First-principles data

Compound	Symmetry	Case	Method	Remark	Result
Si	Fd-3m	Bi substituting for Si at the Lomer dislocation, Burgers vector 1/2⟨110⟩, line along ⟨110⟩, glide plane (001), core structure: 5/7 ring, one defect per 15.4 Å of line	DFT (r2SCAN)	not checked against measurements; the crystal between the cell's cores is strongly sheared	core-site defect level (+1/0) above bulk Ev 0.36 eV
SiC	P63mc	Si-site Cu at the Si-core 30° partial (Shockley type, basal plane), 4H polytype, Burgers vector 1/3⟨1-100⟩, line along ⟨11-20⟩, glide plane (0001), core structure: glide set, with its core atoms paired along the line, one defect per 12.3 Å of line	HSE06 on r2SCAN geometries	not checked against measurements	ε(0/-1) − E_VBM in the bulk 1.23 eV; ε(-1/-2) − E_VBM in the bulk 1.87 eV; ε(-2/-3) − E_VBM in the bulk 2.77 eV
GaAs	F-43m	Cr_Ga substitutional defect at a 30° Shockley partial with As core, Burgers vector 1/6⟨112⟩, line along ⟨110⟩, glide plane (111), core structure: glide set, with its core atoms paired along the line, one defect per 16.0 Å of line	HSE06 on r2SCAN geometries	not checked against measurements; includes the potential of a charged line, which depends on the cell	core-site defect level (0/-1) above bulk Ev 0.18 eV